Q: What does r2SCAN+rVV10 give for the Nb-Mn-Ni compound NbMnNi₂ [I4/mmm, #139]?
A: The formation energy from the elements is -0.18 eV/atom.

Q: What does PBEsol give for AlCuS₂ (aluminum copper sulfide) [R-3m, #166]?
A: The reciprocal of the direction-averaged inverse hole effective mass is 0.695 m0.
When AlCuS2 (I-42d) is measured, the hole mass is 1.1 m_e (single crystal, heavy holes, topmost valence band V1, from exciton translation mass 1.0-1.3, exciton reflectivity analysis).

Q: What does HSEsol give for delta-potassium hexafluoroaluminate (-1% equibiaxial strain in (001))?
A: The calculated Eg is 8.53 eV.

Task: estimate the r2SCANh result for ordered Mg₀.₅Cd₀.₅BeTe₂ [P3m1, #156].
Answer: calculated Eg^dir 2.571 eV